{"formula": "Cr2AlC(0001)/Si(111) junction", "xc": "r²SCAN+rVV10", "shortest interatomic distance across the interface [Å]": 2.28}
{"formula": "KI(100) deposited on AlF3(01-12)", "xc": "r²SCAN+rVV10 with HSE06 band edges", "barrier height for holes going from KI to AlF3 [eV]": 5.35, "barrier height for electrons going from AlF3 to KI [eV]": -0.69}
{"formula": "single-layer WSe2 in contact with TiC(100)", "xc": "r²SCAN+rVV10", "unrelaxed work of separation W_sep [J m⁻²]": 0.426, "interface distance d [Å]": 3.272, "contact work function [eV]": 4.630, "VL shift on addition of the two-dimensional layer [eV]": -0.153}
{"formula": "ZnO(10-10)–Mg interface", "xc": "r²SCAN with HSE06 band edges", "remark": "this method failed its lab check", "barrier height ΦBn [eV]": 0.11, "barrier height ΦBp [eV]": 2.39}
{"formula": "α-Ga2O3(0001)–ZrB2 interface", "xc": "r2SCAN", "interface energy per unit area [J m⁻²]": -1.84}
{"formula": "Lu2O3 on a single-layer WSe2 substrate", "xc": "r2SCAN", "remark": "a learned potential made the glass; this method failed its lab check", "volumetric mass density of the gate dielectric [g/cm3]": 9.266, "insulator's high-frequency relative permittivity ε∞": 3.665}
{"formula": "Cd in place of Al or Ga at the interface of AlAs on GaAs(001)", "case": "1.56×10¹⁴ per cm²", "xc": "r2SCAN", "interfacial segregation energy relative to bulk GaAs [eV]": 0.03, "interfacial segregation energy relative to bulk AlAs [eV]": -0.07, "E(dopant in AlAs) − E(dopant in GaAs) [eV]": 0.10}
{"formula": "SiGe(110)–Ru2Si interface", "xc": "r2SCAN", "interface energy per unit area [J m⁻²]": -0.01}
{"formula": "film of Re(0001) on PbWO4(101) (scheelite structure)", "xc": "r²SCAN+rVV10", "interface spacing [Å]": 2.21}
{"formula": "P21/c HfO2(10-1) on I41/a SrZnF4(101)", "xc": "r²SCAN+rVV10 with HSE06 band edges", "barrier height for holes going from HfO2 to SrZnF4 [eV]": 2.60, "barrier height for electrons going from SrZnF4 to HfO2 [eV]": 0.61}
{"formula": "BP(001)–PdSn3 interface", "xc": "r2SCAN", "interface energy per unit area [J m⁻²]": 1.00}
{"formula": "ScGa on Si(111)", "xc": "r²SCAN with HSE06 band edges", "remark": "this method failed its lab check", "barrier height ΦBn [eV]": 0.27, "barrier height ΦBp [eV]": 0.85}
{"formula": "CaZn2P2(0001) with a Ni3Ge(110) overlayer", "xc": "r²SCAN+rVV10 with HSE06 band edges", "remark": "this method failed a lab check: a barrier's change between two metals on one substrate", "barrier height ΦBn [eV]": 0.95, "barrier height ΦBp [eV]": 0.55}
{"formula": "cubic ZrO2(111)/KLaO2(0001) junction", "xc": "r²SCAN+rVV10", "ideal work of separation [J m⁻²]": 0.31, "shortest interatomic distance across the interface [Å]": 2.95, "dipole potential step across the interface [eV]": 1.20}
{"formula": "Ca2Nb2O7(110) with a Nb3Ge(110) overlayer", "xc": "r²SCAN+rVV10 with HSE06 band edges", "remark": "this method failed a lab check: a barrier's change between two metals on one substrate", "barrier height ΦBn [eV]": 0.30, "barrier height ΦBp [eV]": 2.63}
{"formula": "Nb(110) on Al2O3(01−12) (corundum structure)", "xc": "r²SCAN+rVV10", "interface spacing [Å]": 2.05}